Computed values

Task: estimate the r2SCAN result for LaInTi2Sb2O12 [P312].
Answer: shear modulus μ 66 GPa and Young's modulus E 173 GPa

Q: What does PBEsol give for hexagonal Ir$_3$Zr$_3$SiP$_2$ [P$\bar{6}$2m, #189]?
A: The shear modulus μ is 91 GPa and the Young's modulus E is 242 GPa.

Q: What does r2SCAN give for tetragonal Mn$_6$CsGe$_2$ [P4/mmm, #123]?
A: The shear modulus μ is 24 GPa and the Young's modulus E is 58 GPa.

Q: What does r2SCAN give for rhombohedral TiAlBiSrO$_6$ [R3, #146]?
A: The shear modulus μ is 81 GPa and the Young's modulus E is 201 GPa.

Q: What does r2SCAN give for trigonal Zn$_2$Rh$_3$Fe [P$\bar{3}$m1, #164]?
A: The shear modulus μ is 90 GPa and the Young's modulus E is 236 GPa.

Task: estimate the PBEsol result for Ti5BSb3 [P63/mcm].
Answer: shear modulus μ 90 GPa and Young's modulus E 220 GPa

Q: What does r2SCAN+rVV10 give for tetragonal TaCu$_2$LiS$_4$ [P$\bar{4}$2m, #111]?
A: The shear modulus μ is 16 GPa and the Young's modulus E is 40 GPa.

Q: What does r2SCAN give for orthorhombic TiCoNaO$_4$ [Pmmn, #59]?
A: The shear modulus μ is 49 GPa and the Young's modulus E is 125 GPa.

Task: estimate the r2SCAN result for triclinic V$_2$Cr$_2$Tl$_3$KCl$_{10}$F$_2$ [P1, #1].
Answer: shear modulus μ 10 GPa and Young's modulus E 26 GPa

Q: What does r2SCAN+rVV10 give for monoclinic Ba$_4$Hf$_3$O$_{12}$ [C2/c, #15]?
A: The shear modulus μ is 65 GPa and the Young's modulus E is 167 GPa.

Q: What does r2SCAN give for monoclinic V$_2$Sc$_2$C$_3$ [C2/m, #12]?
A: The shear modulus μ is 128 GPa and the Young's modulus E is 307 GPa.

Task: estimate the r2SCAN+rVV10 result for rhombohedral ScRbTe$_2$ [R$\bar{3}$m, #166].
Answer: shear modulus μ 21 GPa and Young's modulus E 52 GPa

Task: estimate the r2SCAN+rVV10 result for hexagonal Th$_2$CsAs$_3$ [P6$_3$/mmc, #194].
Answer: shear modulus μ 27 GPa and Young's modulus E 69 GPa

Q: What does r2SCAN+U give for triclinic V$_2$Ca$_4$O$_9$ [P$\bar{1}$, #2]?
A: The shear modulus μ is 30 GPa and the Young's modulus E is 77 GPa.

Q: What does r2SCAN+rVV10 give for orthorhombic Na$_2$GeSe$_3$ [Cmc2$_1$, #36]?
A: The shear modulus μ is 7 GPa and the Young's modulus E is 20 GPa.

Task: estimate the r2SCAN result for HgAl8B14 [P-6m2].
Answer: shear modulus μ 81 GPa and Young's modulus E 207 GPa